Calculated properties

| Formula | Space group | System | Method | Remark | Result | experiment |
|---|---|---|---|---|---|---|
| Ta5Nb(1 0 0) slab | P2/m | film 11.3 angstroms in thickness | GGA-PBEsol | - | E_surf 2.92 J m-2 | - |
| NaAgCl2 | P3m1 | - | mBJ | - | calculated largest energy gap near the Fermi level 3.872 eV; calculated highest occupied to lowest unoccupied eigenvalue gap 3.872 eV | - |
| Al3P2As(1 0 0) slab | Imm2 | film 3.9 angstroms in thickness | HSE06@PBE | - | calculated band-gap energy 3.00 eV | - |
| CaGa2Sb2 | R-3m | neutral vacancy on the calcium sublattice, 35-site supercell | revPBE | - | density of electronic states g(E) within roughly 0.4 eV on either side of the Fermi level 0.174 states/eV per atom | - |
| rock-salt lithium chloride(0 0 1) slab | Fm-3m | film 15.4 angstroms in thickness | GGA-PBEsol | - | electron affinity χ 1.12 eV | - |
| Cd3HgSe3S | Pm | - | r²SCAN | - | conduction-band effective mass 0.07 m₀ | - |
| Ru2Ni2SnGeSi2 | Pm | - | r²SCAN | - | formation energy -0.33 eV/atom | - |
| CdP4 (cadmium tetraphosphide) | P2_1/c | - | GGA-PBEsol | doubtful: the gap is so narrow that the bands may be crossed or inverted | calculated band-gap energy 0.13 eV | band gap = 1.0 eV (monoclinic) |
| bcc iron(0 0 1) slab | - | film 4.3 angstroms in thickness | GGA-PBE | - | density of electronic states g(E) within roughly 0.2 eV on either side of the Fermi level 1.220 states/eV per atom; spin polarization near the Fermi level -70.46 %; largest atomic spin magnetic moment 2.959 μB | - |
| Cd4Te3Se | P-43m | - | PBE+D3(BJ) | - | formation energy -0.39 eV/atom | - |
| Mg2HgZnTe4 | R3m | (11-20) surface, 11.4 Å film | RPBE | - | calculated minimum vertical band gap 1.689 eV | - |
| Ti5NbN6(1 0 0) slab | C2/m | film 12.7 angstroms in thickness | GGA-PBEsol | - | density of electronic states g(E) within roughly 0.2 eV on either side of the Fermi level 0.412 states/eV per atom | - |
| In4GaP2Sb3 | Cm | - | GGA-PBEsol | - | V/N 29.4 Å³/atom | - |
| CrB-type calcium monosilicide | - | neutral interstitial nitrogen atom, 32-site supercell | GGA-PBEsol | - | density of electronic states g(E) within roughly 0.4 eV on either side of the Fermi level 0.361 states/eV per atom | - |
| Ga2AlAs3(11-20) slab | P3m1 | film 6.0 angstroms in thickness | HSE | - | calculated band-gap energy 0.82 eV | - |
| AgPb | Pm-3m | (110) surface, 12.9 Å film | r²SCAN | - | WF 3.95 eV | - |